First-principles data

PtIn₇Se₂₀ (100) surface (space group P1) by r²SCAN+rVV10 => γ_surf 0.24 J/m^2
zirconium pentatelluride (041) surface (space group Cmcm) by rev-vdW-DF2 => γ_surf 0.24 J/m^2
Ba₁₇MnCr₁₂S₃₆ (12̄0) surface (space group P1) by r2SCAN meta-GGA => γ_surf 0.60 J/m^2
Y6InSi2 (space group Immm), (011) surface by r2SCAN meta-GGA => γ_surf 1.18 J/m^2
BaYCuTe3 (space group Cmcm), (130) surface by r²SCAN+rVV10 => γ_surf 0.49 J/m^2
ThMo₂Ge₂C (103) surface (space group P4/mmm) by r²SCAN+rVV10 => γ_surf 1.92 J/m^2
La₂TiO₅ (110) surface (space group Pnma) by r2SCAN meta-GGA => γ_surf 0.79 J/m^2
PbLa₂Se₄ (110) surface (space group I4̄2d) by r²SCAN+rVV10 => γ_surf 0.73 J/m^2
Ag₂HgSiTe₄ (102) surface (space group I4̄) by r²SCAN+rVV10 => γ_surf 0.40 J/m^2
Ta₅Ga₃ (411) surface (space group I4/mcm) by r2SCAN meta-GGA => γ_surf 2.47 J/m^2
NiAu (001) surface (space group P4/nmm) by r2SCAN meta-GGA => γ_surf 0.95 J/m^2
ordered Hg₀.₇₅Cd₀.₂₅Te (210) surface (space group P4̄3m) by r2SCAN meta-GGA => γ_surf 0.18 J/m^2
La₇Cu₁₆ScO₃₂ (111) surface (space group C2) by r2SCAN meta-GGA (remark: may be polar) => γ_surf 1.29 J/m^2
Sr₂₃MgHf₄O₃₂ (100) surface (space group Amm2) by r2SCAN meta-GGA => γ_surf 0.64 J/m^2
ordered Mg₀.₅Zn₀.₅TiO₃ (0001) surface (space group R3) by r²SCAN+rVV10 => γ_surf 1.20 J/m^2
CuGeAsS (102) surface (space group I2₁2₁2₁) by r2SCAN meta-GGA => γ_surf 0.53 J/m^2
Ba₁₉In₉N₉ (110) surface (space group C2/m) by r²SCAN+rVV10 (remark: perhaps lowered by a distortion) => γ_surf 0.58 J/m^2
ZnAl₂SiN₄ (111) surface (space group I4̄2m) by r2SCAN meta-GGA (remark: may be polar) => γ_surf 3.24 J/m^2
LaNbN₂ (111) surface (space group Pnma) by r2SCAN meta-GGA => γ_surf 1.50 J/m^2
CdGa₄Bi₄S (101̄1) surface (space group R3m) by r2SCAN meta-GGA => γ_surf 0.45 J/m^2
silver selenide (001) surface (space group Pnma) by r2SCAN meta-GGA => γ_surf 0.31 J/m^2
WC-type vanadium nitride (303̄1) surface by r2SCAN meta-GGA => γ_surf 3.31 J/m^2
ordered Ga₀.₅Al₀.₅As₀.₅P₀.₅ (011̄5) surface (space group R3m) by r2SCAN meta-GGA (remark: may be polar) => γ_surf 1.11 J/m^2
Cu₃VSe₂S₂ (110) surface (space group Cmm2) by r2SCAN meta-GGA => γ_surf 0.53 J/m^2
RbHgSbSe3 (space group P21/c), (100) surface by r²SCAN+rVV10 => γ_surf 0.31 J/m^2
ScNbN₂ (101̄4) surface (space group R3̄m) by r2SCAN meta-GGA => γ_surf 1.41 J/m^2
ordered SrGe₀.₉₃₇₅Si₀.₀₆₂₅O₃ (100) surface (space group Fm3̄m) by r2SCAN meta-GGA (remark: may be polar) => γ_surf 1.27 J/m^2
Ba₁₆LaAg₈Sc₇O₃₂ (211) surface (space group I4/mmm) by r2SCAN meta-GGA => γ_surf 0.87 J/m^2
W₇Mo₂₄Cr (211) surface (space group Fm3̄m), no spin by r2SCAN meta-GGA => γ_surf 3.27 J/m^2
Mg₈Hg₃CdSe₁₂ (101̄) surface (space group P1) by r2SCAN meta-GGA => γ_surf 0.40 J/m^2
Th₃Ge₂ (210) surface (space group P4/mbm) by r2SCAN meta-GGA => γ_surf 1.42 J/m^2
Mg4Ti5SiO16 (space group Cm), (010) surface by r2SCAN meta-GGA => γ_surf 1.10 J/m^2